Simulation summary

We ran RPBE on r²SCAN geometries on vacancy-assisted rhenium migration in tungsten carbide [P-6m2] (at a W lattice site with a paired W vacancy, rich limits bounded by the pure elements or by spontaneously forming vacancies, no competing compounds included) (remark: the same calculation in r2SCAN missed its lab check; diffusion in real samples may be far faster) and found that its Ea for diffusion, equilibrium cv, W-rich is 9.96 eV and its Ea for diffusion, equilibrium cv, C-rich is 9.55 eV.
We ran r²SCAN on vacancy-assisted gallium migration in ruthenium monosilicide [Pm-3m] (at a Si lattice site with a paired Si vacancy, rich limits bounded by the pure elements or by spontaneously forming vacancies, no competing compounds included) (remark: this method missed its lab check; may not be converged with the cell's size; diffusion in real samples may be far faster) and found that its Ea for diffusion, equilibrium cv, Ru-rich is 2.03 eV and its Ea for diffusion, equilibrium cv, Si-rich is 2.30 eV.
When vacancy-assisted yttrium migration in titanium mononitride [Fm-3m] (at a Ti lattice site with a paired Ti vacancy, rich limits bounded by the pure elements or by spontaneously forming vacancies, no competing compounds included) is calculated with RPBE on r²SCAN geometries (remark: the same calculation in r2SCAN missed its lab check; diffusion in real samples may be far faster), the Ea for diffusion, equilibrium cv, Ti-rich is 5.08 eV and the Ea for diffusion, equilibrium cv, N-rich is 3.32 eV.
When vacancy-assisted gallium migration in trinickel silicide [Pm-3m] (at a Ni lattice site with a paired Ni vacancy, rich limits bounded by the pure elements or by spontaneously forming vacancies, no competing compounds included) is calculated with RPBE on r²SCAN geometries (remark: the same calculation in r2SCAN missed its lab check; an upper bound; diffusion in real samples may be far faster), the Ea for diffusion, equilibrium cv, Ni-rich is 2.11 eV and the Ea for diffusion, equilibrium cv, Si-rich is 1.54 eV.
When Zn migration by the vacancy mechanism in OsAl [Pm-3m] (on Al's site, paired with a vacancy of Al, rich limits set by the pure elements or spontaneous vacancies, ignoring other compounds) is calculated with PBEsol on r²SCAN geometries (remark: the same calculation in r2SCAN missed its lab check; an upper bound; diffusion in real samples may be far faster), the Ea for diffusion, equilibrium cv, Os-rich is 5.96 eV and the Ea for diffusion, equilibrium cv, Al-rich is 6.67 eV.
We ran optB86b-vdW on r²SCAN geometries on vacancy-assisted chromium migration in titanium aluminum nitride Ti2AlN [P6_3/mmc] (substitutional on the Al site, paired with V_Al) (remark: the same calculation in r2SCAN missed its lab check; diffusion in real samples may be far faster) and found that its Q with thermal equilibrium vacancies (relative to bulk Al) is 3.97 eV.
When vacancy-assisted zirconium migration in hafnium mononitride [Fm-3m] (at a Hf lattice site with a paired Hf vacancy, rich limits bounded by the pure elements or by spontaneously forming vacancies, no competing compounds included) is calculated with r²SCAN (remark: this method missed its lab check; diffusion in real samples may be far faster), the Ea for diffusion, equilibrium cv, Hf-rich is 5.63 eV and the Ea for diffusion, equilibrium cv, N-rich is 4.75 eV.
We ran optB86b-vdW on r²SCAN geometries on vacancy-assisted vanadium migration in dititanium nitride [P4_2/mnm] (at a Ti lattice site with a paired Ti vacancy, rich limits bounded by the pure elements or by spontaneously forming vacancies, no competing compounds included) (remark: the same calculation in r2SCAN missed its lab check; diffusion in real samples may be far faster) and found that its Ea for diffusion, equilibrium cv, Ti-rich is 6.58 eV and its Ea for diffusion, equilibrium cv, N-rich is 4.40 eV.
When Pd migration by the vacancy mechanism in ZrN [Fm-3m] (on N's site, paired with a vacancy of N, rich limits set by the pure elements or spontaneous vacancies, ignoring other compounds) is calculated with RPBE on r²SCAN geometries (remark: the same calculation in r2SCAN missed its lab check; diffusion in real samples may be far faster), the Ea for diffusion, equilibrium cv, Zr-rich is 3.09 eV and the Ea for diffusion, equilibrium cv, N-rich is 5.06 eV.
We ran optB86b-vdW on r²SCAN geometries on Ge migration by the vacancy mechanism in MoC [P-6m2] (on C's site, paired with a vacancy of C, rich limits set by the pure elements or spontaneous vacancies, ignoring other compounds) (remark: the same calculation in r2SCAN missed its lab check; diffusion in real samples may be far faster) and found that its Ea for diffusion, equilibrium cv, Mo-rich is 4.17 eV and its Ea for diffusion, equilibrium cv, C-rich is 4.62 eV.
When vacancy-assisted gallium migration in Ni-Al compound Ni2Al3 [P-3m1] (at a Ni lattice site with a paired Ni vacancy, rich limits bounded by the pure elements or by spontaneously forming vacancies, no competing compounds included) is calculated with PBEsol on r²SCAN geometries (remark: the same calculation in r2SCAN missed its lab check; the whole cell distorts, so it may depend on the cell's size; an upper bound; diffusion in real samples may be far faster), the Ea for diffusion, equilibrium cv, Ni-rich is 4.61 eV and the Ea for diffusion, equilibrium cv, Al-rich is 3.06 eV.
We ran optB86b-vdW on r²SCAN geometries on vacancy-assisted cadmium migration in vanadium aluminum carbide [P6_3/mmc] (substitutional on the Al site, paired with V_Al) (remark: the same calculation in r2SCAN missed its lab check; diffusion in real samples may be far faster) and found that its Q with thermal equilibrium vacancies (relative to bulk Al) is 3.59 eV.
We ran r²SCAN on vacancy-assisted sodium migration in rhodium aluminide [Pm-3m] (at a Rh lattice site with a paired Rh vacancy, rich limits bounded by the pure elements or by spontaneously forming vacancies, no competing compounds included) (remark: this method missed its lab check; an upper bound; diffusion in real samples may be far faster) and found that its Ea for diffusion, equilibrium cv, Rh-rich is 5.21 eV and its Ea for diffusion, equilibrium cv, Al-rich is 3.43 eV.
When vacancy-assisted niobium migration in hafnium [P6_3/mmc] (substitutional on the Hf site, paired with V_Hf) is calculated with PBEsol on r²SCAN geometries (remark: the same calculation in r2SCAN missed its lab check on differences between solutes), the activation energy of diffusion with equilibrium vacancies is 3.01 eV and the activation energy for diffusion with a frozen-in vacancy concentration is 0.65 eV.
We ran PBEsol on r²SCAN geometries on vacancy-assisted bismuth migration in Sc-Al compound ScAl [Pm-3m] (at an Al lattice site with a paired Al vacancy, rich limits bounded by the pure elements or by spontaneously forming vacancies, no competing compounds included) (remark: the same calculation in r2SCAN missed its lab check; the whole cell distorts, so it may depend on the cell's size; an upper bound; diffusion in real samples may be far faster) and found that its Ea for diffusion, equilibrium cv, Sc-rich is 2.77 eV and its Ea for diffusion, equilibrium cv, Al-rich is 3.70 eV.
We ran r²SCAN on Cd migration by the vacancy mechanism in TiB2 [P6/mmm] (on Ti's site, paired with a vacancy of Ti, rich limits set by the pure elements or spontaneous vacancies, ignoring other compounds) (remark: this method missed its lab check; may not be converged with the cell's size; diffusion in real samples may be far faster) and found that its Ea for diffusion, equilibrium cv, Ti-rich is 10.57 eV and its Ea for diffusion, equilibrium cv, B-rich is 7.21 eV.
When Fe migration by the vacancy mechanism in Al [Fm-3m] (on Al's site, paired with a vacancy of Al) is calculated with PBEsol on r²SCAN geometries (remark: the same calculation in r2SCAN missed its lab check on differences between solutes), the activation energy of diffusion with equilibrium vacancies is 2.05 eV and the activation energy for diffusion with a frozen-in vacancy concentration is 1.36 eV.
We ran optB86b-vdW on r²SCAN geometries on vacancy-assisted manganese migration in Ru-Al compound Ru2Al3 [I4/mmm] (at an Al lattice site with a paired Al vacancy, rich limits bounded by the pure elements or by spontaneously forming vacancies, no competing compounds included) (remark: the same calculation in r2SCAN missed its lab check; an upper bound; diffusion in real samples may be far faster) and found that its Ea for diffusion, equilibrium cv, Ru-rich is 2.67 eV and its Ea for diffusion, equilibrium cv, Al-rich is 3.79 eV.
When Fe migration by the vacancy mechanism in W [Pm-3n] (on W's site, paired with a vacancy of W) is calculated with RPBE on r²SCAN geometries (remark: the same calculation in r2SCAN missed its lab check on differences between solutes), the activation energy of diffusion with equilibrium vacancies is 6.21 eV and the activation energy for diffusion with a frozen-in vacancy concentration is 2.74 eV.
When vacancy-assisted hafnium migration in cobalt disilicide [Fm-3m] (solute Hf substituted for Co plus an Co vacancy as the starting pair, whose minimum-energy configuration has Hf on the Si site, rich conditions bounded by the pure elements or by vacancies forming spontaneously, ignoring competing phases) is calculated with PBEsol on r²SCAN geometries (remark: the same calculation in r2SCAN missed its lab check; a structure wasn't relaxed in its final electronic state; an upper bound; diffusion in real samples may be far faster), the Ea for diffusion, equilibrium cv, Co-rich is 3.97 eV and the Ea for diffusion, equilibrium cv, Si-rich is 2.23 eV.
When vacancy-assisted germanium migration in niobium nitride Nb4N3 [I4/mmm] (at a Nb lattice site with a paired Nb vacancy, rich limits bounded by the pure elements or by spontaneously forming vacancies, no competing compounds included) is calculated with optB86b-vdW on r²SCAN geometries (remark: the same calculation in r2SCAN missed its lab check; diffusion in real samples may be far faster), the Ea for diffusion, equilibrium cv, Nb-rich is 5.12 eV and the Ea for diffusion, equilibrium cv, N-rich is 3.11 eV.
We ran r²SCAN on vacancy-assisted iridium migration in tantalum monocarbide [Fm-3m] (at a C lattice site with a paired C vacancy, rich limits bounded by the pure elements or by spontaneously forming vacancies, no competing compounds included) (remark: this method missed its lab check; diffusion in real samples may be far faster) and found that its Ea for diffusion, equilibrium cv, Ta-rich is 2.96 eV and its Ea for diffusion, equilibrium cv, C-rich is 3.59 eV.